Computed values

non-crystalline InGaZnO4, O atom (bonded to 2 In, 1 Ga and 1 Zn; 2.74 Å from the defect) at interstitial H (charge +1; as a hydroxyl; nearest metals Ga at 2.5 Å, In at 2.7 Å, In at 2.8 Å, Ga at 3.1 Å and In at 3.1 Å); r2SCAN meta-GGA (remark: not checked against measurements; a learned potential made the glass; without the cell's charged background, about 0.2 eV higher per unit of positive charge; with the core hole its sign may differ); O 1s binding energy shift without final-state effects, relative to the O average in the defect-free film: -0.31 eV; initial-state chemical shift of the O 1s XPS binding energy from the same atom's defect-free value: 0.02 eV